First-principles data

a-HfO₂ (6.7 F/nm²), surface Hf atom (bonded to 5 O and F, and to C of the adsorbate; 3.3 Å below the adsorbate-free surface's top heavy atom) beside intact adsorbed AlMe3, coverage = 0.84/nm2; r2SCAN+rVV10 (remark: one small patch, and a learned potential made the glass; the surface is metastable, as it has a lower form); minimum Hf–O bond length: 2.00 angstrom; max. Hf-O bond distance: 2.61 angstrom; d(Hf–F): 2.11 angstrom; d(Hf–C_ads): 2.61 angstrom